Simulation summary

Compound  Space group  Functional  Result
PmZn2Al2  I4/mmm  DFT-r2SCAN  density 5.83 g/cm³; energy above competing phases -81 meV/atom; states at Fermi level 0.26 per eV per atom
orthorhombic intermetallic Sc6IrAg5  Cmmm  DFT-r2SCAN  density 7.17 g/cm³; energy above competing phases 8 meV/atom; cohesive energy 4.22 eV/atom; states at Fermi level 0.68 per eV per atom